Calculations on hexagonal potassium antimonide (0001) (slab thickness = 16.0 Å) with PET-OMat-S (machine-learned potential) yield a surface formation energy of 0.17 J/m^2. With PBEsol, we obtain for a neutral N monovacancy (V_N) (next to 4 Al and 2 Sc) in AlScN2 [P4/mmm] (32-atom supercell) a mean radial shift ⟨Δr⟩ of the defect's first neighbours (negative if inward) of 0.068 Å and a largest displacement magnitude among host-lattice atoms of 0.345 Å. With WC, we obtain for Ti substituting for In (site 2 of 2) in In2GaAlN4 [I-4] (1 in 8) (remark: doubtful) a total spin moment ms of the cell of 0.185 Bohr magnetons and a largest atomic spin magnetic moment of 0.175 Bohr magnetons. Calculations on Al2Cl3F3 [Fmmm] with SevenNet-l3i5 (machine-learned potential) (remark: doubtful: the cell and its end members may not have kept one structure) yield an energy of mixing ΔE_mix (reference states: AlF3 and AlCl3, both in space group Pm-3m) of 90.13 meV atom⁻¹. With r2SCAN+rVV10, we obtain for HfSnSiO6 [P2] (remark: doubtful: it includes the strain energy of another functional's geometry) an energy of mixing ΔE_mix (reference states: SnSi2O6 and SnHf2O6, both in space group C222) of -1.478 meV atom⁻¹. With LDA, we obtain for Ga4InP2Sb3 [Imm2] an E_f of -0.16 eV atom⁻¹. In experiments on SiO2 (amorphous, fused silica), the band gap is 8.9 eV. Calculations on orthorhombic tridymite (SiO2) [C2221] with HSE06@PBE yield a calculated band-gap energy of 7.34 eV. Calculations on a neutral Hg-on-Cd antisite (next to 3 S and 1 Se) in Cd2HgS2Se [P3m1] (24-atom cell) with PBE yield a mean radial shift ⟨Δr⟩ of the defect's first neighbours (negative if inward) of 0.030 Å and a largest displacement magnitude among host-lattice atoms of 0.046 Å.